monoclinic Sr₂Pd₂Ag in C2/m, monoclinic; GAM; density of electronic states g(E) within roughly 0.4 eV on either side of the Fermi level 0.413 states/eV per atom
rhombohedral TiTaC in R3m, rhombohedral; DFT (PBEsol); (ρλ)_avg over directions 10.09 10⁻¹⁶ Ω m²; resistivity–mean free path product in the basal plane 11.70 10⁻¹⁶ Ω m²; ρλ product along [001] 7.909 10⁻¹⁶ Ω m²; polycrystalline Poisson's ratio ν (Hill average) 0.394
tetragonal Pb₃S₂Se in I4/mmm, tetragonal; DFT (PBEsol); V/N 26.6 Å^3/atom
orthorhombic VPSe in Immm, orthorhombic, lattice fixed to that of NbPSe; BEEF-vdW; density of electronic states g(E) within roughly 0.2 eV on either side of the Fermi level 0.932 states/eV per atom; near-E_F spin polarization 22.44 %; largest local magnetic moment (spin contribution) 0.262 μB
monoclinic BaPbC₄N₄S₄ in C2, monoclinic; BEEF-vdW; formation energy per atom -0.33 eV/atom
monoclinic K₂ZrClI₃Br₂ in Cm, monoclinic; DFT-LDA; electron effective mass m* 1.04 mₑ
tetragonal LaNiCuSi₂ in I4̄m2, tetragonal, lattice fixed to that of ZrNiCuSi₂; DFT (PBEsol); density of electronic states g(E) within roughly 0.2 eV on either side of the Fermi level 0.579 states/eV per atom; direction-averaged Drude plasma frequency 4.601 eV; ħω_p,ab 4.263 eV; ω_p ∥ c 5.210 eV; (ρλ)_avg over directions 10.52 10⁻¹⁶ Ω m²; resistivity–mean free path product in the basal plane 10.64 10⁻¹⁶ Ω m²
NbNi2Si2 in I4/mmm; BLYP; V/N 13.7 Å^3/atom